O24 Pb1 Si5 Zn12 in P1 / r2SCANh / calculated VBM–CBM gap 3.38 eV
Rb2VO3 in Cmce / r2SCAN+rVV10 / calculated VBM–CBM gap 0.77 eV
HfZrO4 in P21/c / HSE / calculated VBM–CBM gap 5.41 eV
Mo1 P8 S16 Se7 Zn8 in Cm, start: HSE06 / G₀W₀@HSE06 with spin-orbit coupling / calculated VBM–CBM gap 1.44 eV
InSbSe in Pm / HSE06 with spin-orbit coupling / calculated VBM–CBM gap 1.29 eV
Ni2MnTe3 in Pmmn / r2SCAN+rVV10 / calculated VBM–CBM gap 0.00 eV
O39 Sr16 V12 in P1 / HSE / calculated VBM–CBM gap 0.42 eV
Ba3ZnSb2O9 in P63/mmc / HSE / calculated VBM–CBM gap 4.09 eV